Computed values

compound & system & theory & remark & thermochemical threshold energy at 0 K [eV] \\
\hline
electron-impact ion-pair formation from gas-phase C$_{2}$F$_{5}$Cl giving CF$_{2}$ClCF$_{2}$⁺ and F⁻ & parent molecule: chloropentafluoroethane & B2GP-PLYP-D3(BJ)//ωB97X-D3(BJ) & not checked against measurements & 10.80 \\